HSE06 gives Ti on Te's site in free-standing monolayer 2H-MoTe2 (remark: the same atoms are lower as another defect; such values missed their lab check) a trap level E_t − E_v (0/1-) of 1.33 eV, a trap depth E_c − E_t (0/1-) of 0.24 eV and an ε(0/-1) vs. vacuum of -3.89 eV.

LAK on r2SCAN geometries gives a 3C-SiC crystal (F-43m) with 1.5×10²¹ phosphorus atoms per cubic centimeter incorporated on 3.12% of its silicon sites (periodically repeated neutral dopants, lattice constants fixed at the undoped r2SCAN values, no SOC) (remark: not checked against measurements) an E_F relative to the CB edge of 0.611 eV.

r2SCAN predicts that an O atom (bonded to 2 In and 1 Ga; to 2 In, 1 Ga and 1 Zn without the defect; 3.08 Å from the defect) at interstitial H (charge +1; as a hydroxyl; nearest metals In at 2.4 Å, In at 2.6 Å, Ga at 2.9 Å, Ga at 3.0 Å and Zn at 3.2 Å) in low-density non-crystalline InGaZnO4 (mass density 5.24 g/cm³) (remark: such values missed their lab check; a learned potential made the glass) has an electric quadrupole coupling constant C_Q of the O-17 nucleus of 2.58 MHz and a η_Q of 0.37.

RPBE//PBE0-D3(BJ) predicts that the gas-phase reaction cod → cyclo[CCH2CH2CHCHCH2CH2CH] + H (cod: 1,5-cyclooctadiene) (remark: not checked against measurements) has a 298 K enthalpy of reaction of 401.3 kJ mol⁻¹.

HSE06 on r2SCAN geometries predicts that an In atom (bonded to 6 O at 2.09 to 2.32 Å) in amorphous mixed oxide of indium, gallium and zinc in the atomic proportions 2:1:2 (undefected host, quenched structure no. 2) (remark: such values missed their lab check, which had only other elements; a learned potential made the glass) has a ¹¹⁵In quadrupole coupling C_Q (eQV_zz/h) of 183 MHz.

B3LYP-D4/C-PCM gives the first transition state in the aqueous cleavage of the Si-N bond of SiF-NH at a corner of the cage Si4(NH)6, whose other corners bear H (a cluster model of silicon nitride) by OH⁻ (3 further explicit waters, etchant at 1 mol/L, associative path; at this point: Si-O forms) a length of the Si–N bond to the leaving group of 1.747 angstrom, a magnitude of the imaginary frequency ν‡ of 149 1/cm, a Si-O distance (forming bond) of 2.537 angstrom and an attack angle relative to the bond to the leaving group of 77 degrees.

ωB97M-V//r2SCAN+rVV10 predicts that the reaction N-H* + Ru(EtCp)2 → N-Ru(EtCp)* + EtCpH (Ru(EtCp)2 = bis(ethylcyclopentadienyl)ruthenium) at a full inhibitor layer of 1,2,4-triazole (bound by triazole + NH2* → C2H2N3* + NH3; 3.4 per nm²) on a-Si3N4 with an areal density of 4.3 per nm² for NH2 and 4.3 per nm² for NH (slab cell with a surface area of 1.16 nm²) (remark: not checked against measurements; its edge-sharing tetrahedra may be unusually reactive; one patch of a glass that a learned potential made; the slab has a lower form) has a transition-state energy relative to the separated reactants of 2.53 eV, an activation barrier relative to the adsorbed state of 3.54 eV, a shift of the transition-state energy by the inhibitor, inhibited less uninhibited surface, each at its best site of 0.54 eV, a reaction energy with the products still adsorbed, referenced to the separated reactants of 1.15 eV and a ΔE_r for non-interacting reactants going to non-interacting products of 2.07 eV.

a collision-limit estimate on r2SCAN-D4//PBE0-D3(BJ) predicts that the gas-phase reaction Ga(NH2)2(NMe2) → Ga(NH2)2 + NMe2 (remark: not checked against measurements) has a log₁₀ of the upper-bound high-pressure-limit rate coefficient in s⁻¹ at 200 °C of -12.2, a log₁₀ of the upper-bound high-pressure-limit rate coefficient in s⁻¹ at 300 °C of -6.8 and a log₁₀ of the upper-bound high-pressure-limit rate coefficient in s⁻¹ at 400 °C of -2.9.

PBEsol predicts that randomly placed Cu atoms on Al sites in IrAl in Pm-3m (6.1 per 100 lattice sites, or 12% of the Al sites) has a minimum interatomic distance r_min for Cu-Cu pairs of 2.93 angstrom, a smallest separation between any copper atom and its nearest aluminum neighbour of 2.91 angstrom, a smallest separation between any copper atom and its nearest iridium neighbour of 2.55 angstrom, a minimum interatomic distance r_min for Al-Al pairs of 2.92 angstrom, a smallest separation between any aluminum atom and its nearest iridium neighbour of 2.52 angstrom and a minimum interatomic distance r_min for Ir-Ir pairs of 2.95 angstrom.

HSE06 gives the Re-on-W substitutional defect in suspended monolayer 2H-WSe2 subjected to 4% equibiaxial tension (remark: such sites, shapes and spins missed their lab check) a spin magnetic moment per supercell, charge state +1 of 0.0 Bohr magnetons, a nearest-neighbor distance of the Re atom (to Se) in the +1 charge state of 2.53 angstrom, a q_Bader(Re), charge state +1 of 0.70 e, a spin magnetic moment per supercell, charge state 0 of 1 Bohr magnetons, a nearest-neighbor distance of the Re atom (to Se) in the 0 charge state of 2.52 angstrom and a q_Bader(Re), charge state 0 of 0.73 e.

PBEsol on rescaled r2SCAN geometries gives a free-standing (111) slab, 1.24 nm thick, of TiSi2 (titanium disilicide) in Fddd (a < b < c setting, 20 atomic planes, Si-terminated top and bottom, as-cut spacing of 0.28 Å to the next Si plane, 300 K, I ∥ [1-10]) (remark: not checked against measurements; partly reconstructed from the ideal cut) a ballistic conductance per width G/W at -0.2 eV relative to the Fermi level of 7.60 G₀/nm, a ballistic conductance per width G/W at -0.1 eV relative to the Fermi level of 7.61 G₀/nm, a ballistic conductance per width G/W at +0.1 eV relative to the Fermi level of 6.16 G₀/nm and a ballistic conductance per width G/W at +0.2 eV relative to the Fermi level of 5.41 G₀/nm.

transition-state theory on r2SCAN+rVV10 gives the reaction [C5H13O2Si]* + Mo(cht)(CO)3 → [C5H13O2Si]Mo(cht)(CO)2* + CO (Mo(cht)(CO)3 = tricarbonyl(cycloheptatriene)molybdenum) at a full inhibitor layer of trimethoxy(propyl)silane (bound by Si(nPr)(OMe)3 + H* → SiC5H13O2* + CH4O; 2.8 per nm²), less one molecule per cell, on amorphous SiO2 with 4.1 OH per nm² (1.45 nm² cell, gas at 10 Pa) (remark: not checked against measurements; from a constrained structure, not a true saddle; one patch of a glass that a learned potential made; the constraint may raise the top; the slab has a lower form; with estimated vibrations) a lg(r_net / s⁻¹) per site, competing pathways excluded, T = 150 °C of -15.6, a lg(r_net / s⁻¹) per site, competing pathways excluded, T = 250 °C of -12.9 and a lg(r_net / s⁻¹) per site, competing pathways excluded, T = 350 °C of -11.1.

a mean-field microkinetic model on RPBE//rev-vdW-DF2 (worse than guessing on published processes) predicts that thermal ALD of Al3Sc on Al/Sc-terminated Al3Sc(111) from Sc(MeCp)3, then AlCl3, then H2 (doses: 10 Pa for 2 s then 100 Pa for 10 s then 100 Pa for 10 s, with 5 s purges) (remark: this model missed its lab check; growth from the precursor alone may be false; the precursor already loosens a ligand as it lands; the model has no sink for the precursor's carbon, so any that stays limits growth; saturation is unsure, as dense layers rebuild the surface; etching; that may be false, as this functional puts deposition too far uphill; the amount may depend on the film's assumed reach) has a net Al growth per cycle at 300 °C of -11 atoms/nm², a net Sc growth per cycle at 300 °C of -3.8 atoms/nm², a net Al growth per cycle at 400 °C of -11 atoms/nm² and a net Sc growth per cycle at 400 °C of -3.8 atoms/nm².

DD-r2SCAN predicts that diffusion of the C_{Si}-v_{Si} complex in Si (silicon) (path: the lowest for long-range travel, charge -1) has a migration barrier of 2.83 eV.

harmonic transition-state theory on r2SCAN+rVV10//rev-vdW-DF2 predicts that H transfer to the surface, SiH2OC(CH3)(CHC(CH3)(O))* → SiHOC(CH3)(CHC(CH3)(O))* + H*, on Rh(111) (remark: the same calculation in rev-vdW-DF2 missed its lab check on barriers; no saddle, as the path falls straight to the products; the slab's lower magnetic state isn't used; a reactant or product has no intact minimum; further bonds break past the saddle) has a log10 of the reverse rate constant in s⁻¹ at 300 °C, per site at unit coverages of 6.6.

HSE06-D3(BJ)//r2SCAN+rVV10 predicts that the reaction SiH3(nBu) → SiH2(nBu)* + H* (SiH3(nBu) = butylsilane) on amorphous Al2O3 with 7.2 OH per 100 Å² of surface (slab cell with a surface area of 1.11 nm²) (remark: not checked against measurements; one patch of a glass that a learned potential made; the product is barely a minimum; the slab has a lower form) has a reaction energy with the products still adsorbed, referenced to the separated reactants of 0.03 eV.